Simulation summary

Within TM, Ta4PtSnTe12 in P-1 (remark: doubtful: it includes the strain energy of another functional's geometry) is found to have a ΔH_mix relative to PtTa2Te6 (C2/m) and SnTa2Te6 (C2/m) of 9.518 meV/atom.